Computed values

formula, symmetry, case, functional, remark, result
Cu6MgAl, Fm-3m, -, PET-OMat-S (machine-learned potential), -, formation energy -0.12 eV/atom
AuCd-type MoPt, -, "+3.6% shear, axes [010] and [001]", MEAM (force field), without LO-TO splitting, highest zone-center phonon frequency 337 cm-1
IrAsO4, I41md, -, r²SCAN, -, volume 10.3 Å³/atom
Ga3AlP3Sb, Cm, -, GGA-PBEsol, -, lowest optical phonon at the zone centre (negative if imaginary) 52.87 cm⁻¹